According to r²SCAN+D3(BJ), Ba4Zr3Se10 [I4/mmm] has a V/N of 29.6 Å^3/atom.
At the PET-MAD-S 1.6 (machine-learned potential) level, La3Cu [Pnma] (+0.75% (001) biaxial strain) shows a V/N of 30.5 Å^3/atom.
At the DFT (PBEsol) level, ZrNi3Ge2 [P63/mmc] shows a V/N of 13.6 Å^3/atom.
At the PET-OMAD-S (machine-learned potential) level, Mg2Ag3Cd3 [P-6m2] (+0.8% [1-100] uniaxial strain) shows a V/N of 18.4 Å^3/atom.